amorphous In-Ga-Zn oxide (In:Ga:Zn = 2:2:1), O atom (bonded to 3 In and 1 Ga; to 3 In without the defect; 3.67 Å from the defect) at interstitial H (charge -1; as a hydroxyl; nearest metals Ga at 2.4 Å, In at 2.4 Å, Zn at 2.5 Å, Zn at 2.7 Å and In at 3.1 Å) by DFT-r2SCAN (remark: not checked against measurements; a learned potential made the glass; metals trap two of the electrons, and in HSE06 such forms are almost never as stable as charge +1; includes a lasting rearrangement of the glass; without the cell's charged background, about 0.2 eV higher per unit of positive charge; with the core hole its sign may differ) -> initial-state O 1s core-level shift (CLS) from the mean O binding energy in the defect-free film 0.06 eV, initial-state ΔBE(O 1s) vs. the same atom without the defect 0.02 eV
gas-phase dissociative electron attachment e⁻ + Zr(MeCp)2Me → Zr(MeCp)2⁻ + CH3 by PBE0-D3(BJ)//ωB97X-D3(BJ) (remark: not checked against measurements) -> 0 K thermochemical limit for the reaction 2.44 eV
a-Si3N4 surface bearing 4.3 NH2 groups and 4.3 NH groups per nm², reaction [C4H11N]* + MoO2Cl2 → [C4H11N]·MoO2Cl2 at a full inhibitor layer of butylamine (bound by BuNH2 → C4H11N*; 1.7 per nm²), less one molecule per cell,, slab cell with a surface area of 1.16 nm² by rev-vdW-DF2//r²SCAN+rVV10 (remark: not checked against measurements; its edge-sharing tetrahedra may be unusually reactive; one patch of a glass that a learned potential made; the reference layer relaxed to a lower form; the slab has a lower form) -> ΔE‡ relative to the separated reactants 0.38 eV, E_TS − E_IS, with the adsorbed state as initial state (IS) 1.87 eV, ΔE, separated reactants → adsorbed products -0.20 eV, ΔE_rxn (separated reactants → separated products) 0.68 eV
alpha-quartz silica, Cr_Si defect, spin-polarized, total moment 3 μB at charge state -1 and 4 μB at charge state -2, not the lowest-energy structure but a metastable one at charge state -2 by HISS (remark: such values missed their lab check) -> Franck–Condon shift d_FC in charge state -1, from the geometry of charge state -2 1.59 eV, S (q = -1, from the q = -2 geometry) 42, effective phonon energy ħΩ in charge state -1, along the -1/-2 configuration coordinate 32 meV, Franck–Condon shift d_FC in charge state -2, from the geometry of charge state -1 1.53 eV, S (q = -2, from the q = -1 geometry) 42, effective phonon energy ħΩ in charge state -2, along the -1/-2 configuration coordinate 31 meV
a free-standing (101) film of 6 cation layers cut from rutile (P42/mnm) TiO2, in-plane lattice relaxed, with areas as cut, bare by r²SCAN on r²SCAN+rVV10 geometries (remark: not checked against measurements; these methods wrongly put other TiO2 phases below rutile) -> E − E_bulk(rutile, P42/mnm) 322.1 meV per cation
V_O near the Al2O3/GaN(0001) interface, 4.8 Å into the amorphous Al2O3 from interface 1, the Ga face, (0001), of GaN against Al2O3, total charge 0, reaction: the O vacancy + H2 → 2 H on its cations by HSE06 + transition-state theory with a kT/h prefactor (remark: one path at one site in one model; not checked against measurements) -> decadic logarithm of the forward rate constant in 1/s, corrected for zero-point energy, at 125 °C 0.3, decadic logarithm of the forward rate constant in 1/s, corrected for zero-point energy, at 400 °C 5.7, log10 of the reverse-reaction rate per second with zero-point vibrational energy correction, 125 °C -13.5, log10 of the reverse-reaction rate per second with zero-point vibrational energy correction, 400 °C -2.5
a single Ta adatom at a B step (with a triangular microfacet) of Cu(111) by transition-state theory on PBEsol with r²SCAN+rVV10's prefactor (remark: the same calculation in r2SCAN+rVV10 missed its lab check on barriers; the adatom is metastable, as it's lower once it enters or rearranges the surface; functionals disagree on its spin; only a scale, as the barrier is under 3 kT) -> k_terrace per path for hopping (T = 25 °C) 9.4e+10 s⁻¹, k_terrace per path for hopping (T = 100 °C) 1.7e+11 s⁻¹, k_terrace per path for hopping (T = 250 °C) 3.1e+11 s⁻¹, k_terrace per path for hopping (T = 400 °C) 4.5e+11 s⁻¹
gas-phase reaction e + ZrF2Cl → ZrF2 + Cl⁺ + 2e by B2GP-PLYP-D3(BJ)//ωB97X-D3(BJ) (remark: not checked against measurements; a ground state's spin is unsure) -> 0 K thermochemical limit for the reaction 18.29 eV
Ga dangling bond with two Sb and one O back-bond near the Al2O3/Ga-terminated GaSb(001) interface, 0.2 Å into the GaSb from interface 1, the upper cation-terminated (001) face of GaSb against Al2O3, total charge 0, reaction: Ga• + H2 → Ga-H + H by RPBE + transition-state theory with a kT/h prefactor (remark: one path at one site in one model; the released atom ends up bonded, not free; not checked against measurements) -> decadic logarithm of the forward rate constant in 1/s, corrected for zero-point energy, at 125 °C -1.9, decadic logarithm of the forward rate constant in 1/s, corrected for zero-point energy, at 400 °C 4.4
hydroxylated (-111) surface of monoclinic HfO2 with 2.3 terminal and 2.3 bridging OH groups per nm², surface O atom (bonded to 2 Hf, and to Hf of the adsorbate; 0.7 Å below the adsorbate-free surface's top heavy atom; one of 2 alike) beside the adsorbed product of the step O-H* + O-HfI3* → (O)2HfI2* + HI (earlier: HfI4 binds at O-H and loses I as HI), θ = 0.76 nm⁻² by r²SCAN ΔSCF on r²SCAN+rVV10 geometries (remark: its lab check passed, but had no case like this; the product may have lower forms) -> O 1s core-level binding energy (CLBE, from the surface's pre-adsorption vacuum level, aligned to one measured peak) 535.20 eV, O 1s CLS relative to the substrate component 0.00 eV, initial-state contribution to the O 1s core-level shift relative to the substrate peak -0.06 eV, final-state contribution to the O 1s core-level shift relative to the substrate peak 0.06 eV
fivefold-coordinated site on ScF3(100), reaction Sc* + 3 F* + 2 H(Me2amd)(g) → Sc vacancy + ScF(Me2amd)2(g) + 2 HF(g) (Me2amd = N,N'-dimethylacetamidinate) at a top Sc atom (originally bonded to 5 F), A = 1.62 nm² per surface cell by r²SCAN+rVV10 (remark: this method missed its lab check on which materials etch; the vacancy's form may be peculiar to r2SCAN+rVV10) -> overall ΔE per removed atom 5.83 eV
substitutional nitrogen impurity (N_O) in amorphous In2O3, O site originally coordinated by three In atoms at 2.09, 2.10 and 2.17 Å by HSE06 (relaxed in HSE06) (remark: a learned potential made the glass; not checked against measurements, and a related check on crystals missed; one site in one model) -> ΔE for filling V_O with ½N2 (q = 0 → -1, E_F = E_CBM, negative if favorable) 1.27 eV, ΔE for filling V_O with ½N2 (q = +2 → -1, E_F = E_CBM, negative if favorable) 2.07 eV
SiICH3 adsorbed on Si-terminated NbSi2(10-12) by rev-vdW-DF2 (remark: this method missed its lab check; some starts fell apart, so it may be short-lived) -> formation energy with CH4(g), SiH4(g), HI(g) and H2(g) as reference species -1.36 eV
amorphous In-Ga oxide (In:Ga = 1:2), O atom (bonded to 3 Ga at 1.84 to 2.03 Å), defect-free, quenched sample 1 by DFT-r2SCAN (remark: such values missed their lab check; a learned potential made the glass) -> ¹⁷O C_Q 6.11 MHz, asymmetry parameter of the nuclear quadrupole interaction 0.32
homogeneous gas reaction in which SiHCl3 and AlCl3 swap ligands to yield SiCl4 and AlHCl2 by transition-state theory with Eckart tunneling on r²SCAN-D4//ωB97X-D3(BJ) (remark: not checked against measurements) -> log10(k_∞/cm³ molecule⁻¹ s⁻¹) at 100 °C -25.8, log10(k_∞/cm³ molecule⁻¹ s⁻¹) at 200 °C -23.5, log10(k_∞/cm³ molecule⁻¹ s⁻¹) at 300 °C -22.0, log10(k_∞/cm³ molecule⁻¹ s⁻¹) at 400 °C -20.9
Pt(111) without adsorbates, one impact of a neutral 6.8 eV Xe atom, incident angle 45° (0° = normal), undeflected path 1.17 Å from one Pt and 1.94 Å from a second, both in the top layer, sample at 0 K, depths referenced to the topmost host atom, negative outward by r²SCAN molecular dynamics (remark: one trajectory, not a mean) -> projectile's kinetic energy 119.8 fs into the simulation 2.84 eV, projectile's kinetic energy 143.7 fs into the simulation 3.04 eV, projectile's kinetic energy 201.3 fs into the simulation 3.75 eV, projectile's kinetic energy 256.4 fs into the simulation 3.78 eV, projectile's kinetic energy 284.1 fs into the simulation 3.74 eV, projectile's kinetic energy 339.7 fs into the simulation 3.69 eV
amorphous Ga-Zn oxide (Ga:Zn = 5:1), O vacancy (charge +1; the missing O was bonded to 3 Ga; nearest metals Ga at 1.9 Å, Ga at 2.1 Å, Ga at 2.4 Å, Ga at 2.4 Å and Ga at 3.2 Å) by DFT-HSE06 (remark: not checked against measurements; a learned potential made the glass) -> energy with respect to the mean of the two adjacent charge states (positive means this state is never stable) 1.40 eV
amorphous Al2O3 with 7.2 × 10¹⁴ F atoms/cm², etch step *AlF2 + *O + HF(g) + H2O(g) → *AlF2-F + *O-H + H2O(g) (HF splitting its H-F bond over AlF2 and O, with H2O as the proton's relay), Al site, starting bond distances to F/F/O/O = 1.65/1.72/1.79/1.82 Å, 1.11 nm² cell by r²SCAN+rVV10 (remark: not checked against measurements; a higher saddle may lie on the way; one patch of a glass that a learned potential made; one site of one small amorphous model; other bonds change too; the barrier may be largely the molecule's release from another site; the saddle covers only a later part of the step; the saddle covers only part of the step; the surface is metastable, as it has a lower form) -> back-reaction barrier from an intermediate 0.51 eV
a-InGaZnO (In:Ga:Zn = 3:1:1), In atom (neighbours O at 2.12, 2.30, 2.30, 2.35 and 2.35 Å; H at 1.74 Å; nearest metal In at 3.01 Å; 1.74 Å from the defect) at interstitial H (charge -1; as H on metal; nearest metals In at 1.7 Å, In at 2.1 Å, In at 3.1 Å, In at 3.5 Å and Ga at 4.0 Å) by LAK on r²SCAN geometries (remark: such values missed their lab check, which had only other elements; a learned potential made the glass; usually not the lowest form at this charge; includes a lasting rearrangement of the glass) -> C_Q (e²qQ/h) of ¹¹⁵In -428 MHz, asymmetry parameter of the nuclear quadrupole interaction 0.29
CH3OH(ads) → CH2OH(ads) + H(ads) on ε-TaN(10-11) (N termination) by RPBE//rev-vdW-DF2 (remark: not checked against measurements) -> reaction energy relative to isolated adsorbed species, without coadsorbate interactions -0.36 eV
Ru(cyclo[CH2CHCHCHCHCH]) adsorbed on Ru(0001) precovered with 9.8 O per nm², 1.02 nm² cell by r²SCAN+rVV10//rev-vdW-DF2 (remark: the same calculation in rev-vdW-DF2 missed its lab check on clean surfaces) -> formation energy w.r.t. Ru(s) + CH4(g) + H2(g) 6.77 eV
bismuth selenide (Bi3Se4) (R-3m), DFT-r2SCAN optimised crystal structure by DFT-PBEsol (remark: without dispersion, so weakly bound layers or chains may lie too far apart) -> resistivity–mean free path product for transport along a, constant-λ approximation 24.8 ×10⁻¹⁶ Ω m², c-axis ρ₀λ figure of merit in the constant-mean-free-path approximation 95.1 ×10⁻¹⁶ Ω m², ρλ (constant λ, from direction-averaged σ) 32.9 ×10⁻¹⁶ Ω m²
SiGe (F-43m) with Ga on 0.926% of the Ge sites (2.2×10²⁰ cm⁻³), ordered alloy, periodic array of neutral dopants, at the undoped r2SCAN lattice, no spin-orbit coupling by LAK on r²SCAN geometries (remark: the same calculation in HSE06 missed its lab check) -> optical hole mass with E_F shifted rigidly in the undoped host bands to give the same hole count 0.304 m_0, unscreened Drude plasma frequency of the pure host with equivalent rigid-band hole doping 0.991 eV
Al-W compound Al5W (P6_322), W_Al defect, Wyckoff position 2b (Al) by PBEsol + defect scattering theory (remark: not checked against measurements; only the initial slope, as a whole at.% may add far less) -> average residual resistivity per at.% over crystal directions, dilute limit 55.3 μΩ cm per at.%
amorphous SiO2 with one OH group to six Si (modelled as Si36O75H6), one NH3 molecule, at one cell's lowest site, centred 2.25 Å from the nearest atom of the undisturbed glass, closest contact N to H 1.60 Å, at rest by r²SCAN+rVV10 (remark: the glass is a bond-switching model) -> ω_harm of the guest (highest mode, fixed host) 3550 cm⁻¹, 2nd highest guest harmonic frequency in the frozen-host approximation 3540 cm⁻¹, 3rd highest harmonic normal-mode frequency of the gas species with the glass network fixed 3430 cm⁻¹, 4th highest harmonic frequency of the guest (host atoms fixed) 1650 cm⁻¹, 5th highest harmonic frequency of the guest (host atoms fixed) 1630 cm⁻¹, 6th highest harmonic frequency of the guest (host atoms fixed) 1140 cm⁻¹
wurtzite AlN co-doped with Zn (25% of cation sites) and Ti (25% of cation sites), cell and ions relaxed to zero stress, one Al24Zn12Ti12N48 SQS cell, single ferroelectric domain by r²SCAN+rVV10 (remark: this method missed its lab check) -> piezoelectric strain coefficient d33 9.5 pm/V, piezoelectric strain coefficient d31 -3.7 pm/V, piezoelectric strain coefficient d15 -2.4 pm/V, film piezoelectric modulus d33,f under substrate clamping, along c 5.93 pm/V
gaseous YHCl2, name: dichlorohydridoyttrium by binary-encounter-Bethe (BEB) theory on Hartree-Fock orbitals with an ωB97M-V threshold (remark: not checked against measurements; Hartree-Fock's electronic state may differ from DFT's) -> Maxwellian electron-impact ionization rate coefficient at T_e = 2 eV 2.7e-16 m³/s, Maxwellian electron-impact ionization rate coefficient at T_e = 3 eV 2.4e-15 m³/s, Maxwellian electron-impact ionization rate coefficient at T_e = 5 eV 1.7e-14 m³/s, Maxwellian electron-impact ionization rate coefficient at T_e = 10 eV 8.3e-14 m³/s
reaction TiCpN* → Ti(Cp)* + N* on N/Ti-terminated TiN(100) by rev-vdW-DF2 -> breaking Ti-N bond distance at the TS 3.39 Å, magnitude of the imaginary frequency at the transition state in the rigid-slab approximation 105 cm⁻¹, total net Bader charge of the adsorbed species in the TS geometry -0.23 e, ZPE correction to E_a,fwd -0.04 eV
bare Mo(110), etch step CHF3(g) → CHF2 (on 3 Mo) + F (on 3 Mo) (CHF3 breaking its C-F bond), 1.12 nm² cell by transition-state theory on RPBE//r²SCAN+rVV10 (remark: not checked against measurements) -> log10 of the pseudo-first-order rate constant in s⁻¹ per free site, from the gas at 1 Torr and 25 °C -18.1, log10 of the pseudo-first-order rate constant in s⁻¹ per free site, from the gas at 1 Torr and 250 °C -8.9, log10 of the pseudo-first-order rate constant in s⁻¹ per free site, from the gas at 1 Torr and 600 °C -3.8
gas-phase reaction Si(OMe)3(iPr-amd) → Si(OMe)3 + iPr-amd, iPr-amd: N,N'-diisopropylacetamidinato by a collision-limit estimate on ωB97M(2)//PBE0-D3(BJ) (remark: not checked against measurements) -> upper bound on log10(k∞/s⁻¹) at 200 °C -25.7, upper bound on log10(k∞/s⁻¹) at 300 °C -17.4, upper bound on log10(k∞/s⁻¹) at 400 °C -11.6
dissociation of adsorbed CH3CHC into adsorbed CH2CHC and H on Ir(111) by harmonic transition-state theory on RPBE//rev-vdW-DF2 -> log10(k_1/s⁻¹), forward step, T = 200 °C 3.4, log10(k_1/s⁻¹), forward step, T = 300 °C 5.0, log10(k_1/s⁻¹), forward step, T = 400 °C 6.2, log10 of the reverse rate constant in s⁻¹ at 300 °C, per site at unit coverages 6.9
tricarbonyl(1,3-cyclohexadiene)ruthenium adsorbed on bare monoclinic WO3(001), molecular adsorbate, areal density 0.92 nm⁻² by ωB97M-V//r²SCAN+rVV10 (remark: not checked against measurements) -> binding energy to the surface (negative if bound) -0.96 eV